{"compound": "LiAgO", "space_group": "P4̄2m", "method": "LDA", "computed E_g^dir [eV]": 0.803}